First-principles data

formula, space group, system, method, result
CrMoB8, C2/m, "+3% biaxial strain in the (010) plane, other dimensions held", r2SCAN+rVV10, density of states within about 0.2 eV of the Fermi level 0.083 states/eV per atom
CoAg2Cu5, No. 156, uniaxial [1-100] strain of -2.25%, WC, "density of states within about 0.2 eV of the Fermi level 0.488 states/eV per atom; spin polarisation near the Fermi level -37.49 %; largest spin moment on one atom 1.672 μB; energy relative to the unstrained cell 3.303 meV/atom; uniaxial stress, positive in tension -3.823 GPa"